First-principles data

When a Ge_Hf center in HfZrO₄ (Pc) (polar orthorhombic phase, Hf and Zr in alternate (001) planes, charge +1, spin 1/2, about C1 symmetry, nucleus: Zr with 7 O at 2.01 to 2.39 Å, 2.39 Å from the atom with the most spin) is calculated with DD-PBE0 on HSE06 geometries (remark: the isotropic part is numerically unsure by about 3 MHz; the isotropic part lacks core polarization), the a_iso(⁹¹Zr) is 3.10 MHz.
When a La_Zr center in monoclinic ZrO₂ (charge +2, spin 3/2, about C1 symmetry, nucleus: Zr with 7 O at 2.01 to 2.35 Å, 6.66 Å from the atom with the most spin) is calculated with DD-PBE0 on HSE06 geometries (remark: a lower, rearranged state exists; the isotropic part is numerically unsure by about 3 MHz; the isotropic part lacks core polarization), the a_iso(⁹¹Zr) is 4.54 MHz.